Simulation summary

| Formula | Symmetry | System | Functional | Result |
|---|---|---|---|---|
| trigonal Zr9Si15GeC23 | P31m, No. 157 | - | PBE0-1/3 | computed maximum bandgap in the neighbourhood of the Fermi energy 2.097 eV; computed energy separation between the highest filled and lowest empty states 2.097 eV |
| monoclinic Cd3ZnS3Te | Cm, No. 8 | Mn_Zn center, 1 in 4 | hybrid DFT (HSE06) | computed maximum bandgap in the neighbourhood of the Fermi energy 1.221 eV; computed energy separation between the highest filled and lowest empty states 1.221 eV; M_tot per cell 5 μ_B; maximum local spin moment 4.507 μ_B |
| rhombohedral Pb7S6Se | R-3, No. 148 | - | DFT (r2SCAN) | computed maximum bandgap in the neighbourhood of the Fermi energy 0.687 eV; computed energy separation between the highest filled and lowest empty states 0.687 eV |
| rhombohedral GaAl6Sb7 | R3m, No. 160 | - | DFT (PBEsol) | computed maximum bandgap in the neighbourhood of the Fermi energy 0.682 eV; computed energy separation between the highest filled and lowest empty states 0.682 eV |